First-principles data

| crystal | system | theory | remark | average distance from W to its bonded neighbors [Å] | effective number of nearest neighbors around W | average distance from Ti to its bonded neighbors [Å] | effective number of nearest neighbors around Ti | average distance from Ga to its bonded neighbors [Å] | effective number of nearest neighbors around Ga |
|---|---|---|---|---|---|---|---|---|---|
| Ti-site co-substituted α-PbO2-type TiO2 (2 Ga + 1 W, 16-f.u. cell) | stress-free P1 structure, lowest-energy arrangement identified | r²SCAN+rVV10 | not checked against measurements; the α-PbO2-type cell's phonons weren't tested | 1.898 | 5.6 | 1.937 | 5.5 | 1.973 | 5.8 |